First-principles data

Q: What does LAK give for cubic AuPdYMg (F4̄3m, no. 216)?
A: The cell volume per atom is 20.7 Å^3/atom.